DFT results

crystal  symmetry  system  theory  remark  result
FeCoPt<sub>2</sub>  Cm, monoclinic  (010) surface, 4.0 Å thick  r2SCAN  -  calculated electronic band gap 0.00 eV
Mg6IrBi2  P31m  Co substituting for Ir, 1 in 6  MACE-MPA-0 (machine-learned potential)  -  ΔE<sub>sub</sub> 1.64 eV
Hf<sub>3</sub>ZrCN<sub>3</sub>  Pm-3m, cubic  neutral nitrogen vacancy, 32-atom cell, μ<sub>i</sub> = μ<sub>i</sub>(pure element)  r2SCAN  -  energy of formation 4.02 eV
Au2InSn  -  (11-20) film, about 8 Å thick (on the ordered crystal's own axes), with Ag for the outermost In  r2SCAN  -  density of states N(E) averaged over approximately E<sub>F</sub> ± 0.2 eV 0.346 states/eV per atom
LuAuSi  P-6m2, hexagonal  (11-20) surface, 8.5 Å thick  HSE06  -  work function Φ 4.32 eV
Cu<sub>2</sub>Sn<sub>3</sub>  R-3c, rhombohedral  (0001) surface, 7.9 Å thick  HSE06  doubtful  density of states N(E) averaged over approximately E<sub>F</sub> ± 0.2 eV 0.508 states/eV per atom
CaHgI2  R-3m  (11-20) surface, 15.4 Å film  PBEsol  doubtful: this method may have relaxed the cell to another structure than the given one  calculated electronic band gap 2.99 eV
Heusler VRu<sub>2</sub>Ga  -  neutral gallium on the vanadium site, 32-atom cell, μ<sub>i</sub> = μ<sub>i</sub>(pure element)  HSE06  doubtful: it includes the strain energy of another functional's geometry  energy of formation 1.18 eV
Ti<sub>3</sub>Zn<sub>2</sub>N  P4<sub>1</sub>32, cubic  neutral interstitial hydrogen atom, 24-atom cell, μ<sub>i</sub> = μ<sub>i</sub>(pure element)  PET-OMat-S (machine-learned potential)  -  energy of formation -0.23 eV
MgHg2SSe2  P1  -  HSE06  -  modulus of rigidity (Hill average) 17.14 GPa; Young's modulus (Voigt–Reuss–Hill average) 46.37 GPa; polycrystalline Poisson's ratio ν (Hill average) 0.353; polycrystalline P-wave velocity 3.464 km s⁻¹; shear sound speed (polycrystalline) 1.653 km s⁻¹; Debye temperature from elastic constants 184.1 K
Sn<sub>2</sub>GeSiO<sub>8</sub>  Imm2, orthorhombic  (010) surface, 9.7 Å thick  PBEsol  -  surface formation energy 1.02 J/m^2
Al<sub>6</sub>N<sub>2</sub>P<sub>3</sub>As  Cm, monoclinic  neutral phosphorus vacancy (site 2 of 3), 36-atom cell, μ<sub>i</sub> = μ<sub>i</sub>(pure element)  r2SCAN+D4  -  energy of formation 3.46 eV
NbBSe  R-3m, rhombohedral  nanosheet, 2 monolayers  r2SCAN+D3(BJ)  -  mean nearest-neighbour (NN) spacing 2.295 Å; separation of the outermost nuclei along the surface normal 16.57 Å; mean spacing of neighbouring layers 9.888 Å
TiSnS<sub>2</sub>Se<sub>2</sub>  Imm2, orthorhombic  (110) surface, 15.3 Å thick  r2SCAN  -  calculated lowest direct bandgap 0.519 eV
Ti4In3  P63/m  (0001) surface, 11.8 Å film  r2SCAN+D3(BJ)-ATM  -  density of states N(E) averaged over approximately E<sub>F</sub> ± 0.2 eV 1.151 states/eV per atom
hexagonal gallium(III) sulfide  -  cobalt substituting for gallium (site 1 of 2), 1-in-12 replacement  r2SCAN+rVV10  -  total spin magnetic moment of the cell 4 Bohr magnetons; largest atomic spin magnetic moment 2.476 Bohr magnetons
W<sub>2</sub>SnS<sub>4</sub>Se<sub>2</sub>  -  neutral tin on the selenium site (8-fold site) in a sheet, 27-site supercell  LDA  doubtful  VBM depth below vacuum 5.40 eV
Sr5S4Se  C2/m  As substituting for S (site 2 of 2), 1 in 12  r2SCAN+D4  -  total spin magnetic moment of the cell 1 Bohr magnetons; largest atomic spin magnetic moment 0.610 Bohr magnetons
NaSrBi  P-62m, hexagonal  -  PBEsol  doubtful: the gap is so narrow that the bands may be inverted  CBM effective mass 0.04 m_e
Nb<sub>2</sub>SnO<sub>6</sub>  C2/m, monoclinic  -  BLYP  -  formation energy per atom -2.61 eV atom⁻¹
CaCu<sub>9</sub>Cd<sub>2</sub>  P4/mbm, tetragonal  (100) surface, 12.4 Å thick  r2SCAN  -  work function Φ 4.39 eV
CaZnSn  F-43m  (110) surface, 7.0 Å film  r2SCAN+D3(BJ)-ATM  -  surface formation energy 0.99 J/m^2
Y4PdAg2Ga  R-3m  (10-10) surface, 7.2 Å film  optB88-vdW  doubtful: it includes the strain energy of another functional's geometry  surface formation energy 1.26 J/m^2
Y<sub>3</sub>Ag<sub>2</sub>Si<sub>4</sub>  C2/m, monoclinic  (010) surface, 6.3 Å thick  r2SCAN  -  surface formation energy 1.31 J/m^2